Calculated properties

We ran DFT (r2SCAN) on Ti4Zn2In5 (space group No. 10) and found that its ⟨ε_2^inter⟩ (800–2500 nm) is 37.
We ran DFT (r2SCAN) on Zr2Rh5Sn (space group No. 55) and found that its ⟨ε_2^inter⟩ (800–2500 nm) is 25.
We ran DFT (r2SCAN) on Sc2MoB6 (space group P6/mmm) and found that its ⟨ε_2^inter⟩ (800–2500 nm) is 33.
We ran DFT (r2SCAN) on Mg2Au9Zn (space group No. 123) and found that its ⟨ε_2^inter⟩ (800–2500 nm) is 18.